MgGeAs2 in I-42d | r2SCAN meta-GGA | a-axis lattice constant: 5.962 Å | c lattice constant: 11.10 Å | density: 4.154 g/cm3 | nearest-neighbor distance averaged over all atoms: 2.482 Å
ordered Hf$_{0.5}$Ti$_{0.5}$O$_{3}$ in Pm, No. 6 | DD-r2SCANH | calculated E$_{g}$: 4.80 eV
anti-ThCr2Si2-type La$_{2}$BiO$_{2}$, +3.38% shear strain between [001] and [100] | DFT (PBEsol) | min. optical phonon freq. at Γ (imag. as negative): 59.06 cm^-1
Ba3PtAu2As3 in R32 | r2SCAN meta-GGA | cell volume per atom: 27.1 A^3/atom
TiS2 in I41/amd | DFT (PBEsol) | calculated E$_{g}$: 0.00 eV; vs experimental value: TiS2 (1T, P-3m1): band gap 0.17 eV
WMoGe2Si2 in Cm | DFT (PBEsol) | calculated E$_{g}$: 0.00 eV
PdNiGe in P4/nmm | r2SCAN meta-GGA | cell volume per atom: 13.5 A^3/atom
Sr$_{2}$MnMgO$_{2}$Se$_{2}$ in Cm, No. 8 | DFT (PBEsol) | calculated E$_{g}$: 1.26 eV
ScTiCu in P4/nmm | PET-OMAD-S (machine-learned potential) (remark: without LO-TO splitting) | highest optical phonon frequency at Γ: 288 cm^-1
Ti$_{3}$CuZn$_{2}$ in P4/mmm, No. 123 | WC | DOS within ~0.2 eV of E$_{F}$: 1.264 states/eV per atom | maximum site-projected spin moment: 0.001 μ_B
Hf$_{3}$Ru$_{2}$Pt in P4/mmm, No. 123 | DFT (PBEsol) | bulk modulus B: 204 GPa
InGa$_{2}$BN$_{4}$ in R3m, No. 160 | HSE06 hybrid DFT | enthalpy of formation: -0.16 eV per atom
SbAsN$_{6}$ in R3, No. 146, +0.5% uniaxial strain along [11-20] | HSE06 hybrid DFT | calculated E$_{g}$^dir: 1.903 eV
ordered HgS$_{0.8}$Te$_{0.2}$ in P3m1, No. 156 | Stillinger-Weber (force field) | second-order elastic constant C$_{44}$: 19.08 GPa | ν$_{H}$: 0.353 | longitudinal wave speed c$_{L}$ in a polycrystal: 3.356 km/s | transverse elastic wave velocity in the polycrystal: 1.599 km/s | θ$_{D}$^el: 179.5 K
Cd$_{2}$HfO$_{4}$ in C2/m, No. 12 | rSCAN (remark: doubtful: it includes the strain energy of another functional's geometry) | enthalpy of formation: -2.31 eV per atom
beryllium oxide in P4$_{2}$/mnm, No. 136, +1.2% biaxial strain in the (100) plane | r2SCAN meta-GGA | calculated E$_{g}$: 7.90 eV; vs experimental value: unstrained BeO (P63mc): band gap 10.6 eV
ZrTiV2Si2 in P4mm | r2SCAN meta-GGA | min. optical phonon freq. at Γ (imag. as negative): 158.1 cm^-1
Cu$_{2}$CdGeS$_{2}$Se$_{2}$ in C2, No. 5 | DFT (PBEsol) | cell volume per atom: 20.9 A^3/atom
ZnAl$_{2}$Se$_{3}$Te in P1, No. 1 | PET-OMAD-S (machine-learned potential) | enthalpy of formation: -0.69 eV per atom
orthorhombic Sr4SeTeS2 in Cmmm, orthorhombic | HISS+SOC | cell volume per atom: 30.7 A^3/atom
Tl4SbBi3 in P-43m | HSE12s | DOS within ~0.2 eV of E$_{F}$: 0.118 states/eV per atom | G$_{H}$: 14.29 GPa | Hill-averaged Young's modulus: 37.40 GPa | second-order elastic constant C$_{11}$: 44.52 GPa | second-order elastic constant C$_{12}$: 26.51 GPa | second-order elastic constant C$_{44}$: 19.48 GPa
La$_{3}$Zn$_{2}$ in I4/mmm, No. 139 | r2SCAN meta-GGA (remark: without LO-TO splitting) | highest optical phonon frequency at Γ: 117 cm^-1
Ca$_{2}$AgPt$_{3}$ in R-3m, No. 166 | DFT (PBEsol) | enthalpy of formation: -0.75 eV per atom
RbTaSI$_{4}$ in C2, No. 5 | PET-OMat-S+D3(BJ) (machine-learned potential) | enthalpy of formation: -1.11 eV per atom